Q: What does HSE06 give for Re₂GaAlSi₂ [Pmma, #51]?
A: The calculated lowest direct bandgap is 1.45 eV and the calculated band-gap energy (incl. SOC) is 0.79 eV.

Q: What does r2SCAN give for the Sc₅Rh₂ (110) surface [C2/c, #15]?
A: The surface formation energy is 1.42 J m-2.

Task: estimate the r2SCAN result for the (211) surface of Na4Pt7Ga6 [Im-3m] (another cut).
Answer: surface formation energy 0.97 J m-2

Task: estimate the HSE06 result for BaAgPO₄ [Pnma, #62].
Answer: calculated bandgap 3.63 eV

Task: estimate the HSE06 result for SbS₂ [C2/m, #12].
Answer: calculated lowest direct bandgap 2.12 eV and calculated band-gap energy (incl. SOC) 1.71 eV

Task: estimate the r2SCAN+rVV10 result for RuP₂O₆ [C2/c, #15].
Answer: shear modulus 48 GPa and Young modulus 120 GPa

Task: estimate the r2SCAN+rVV10 result for Cs₈Mg₃Cd₉Te₄S₁₂ [Pc, #7].
Answer: incompressibility 25 GPa

Q: What does r2SCAN+rVV10 give for CsCuSiS₃ [P2₁/c, #14]?
A: The V/N is 26.6 A^3/atom.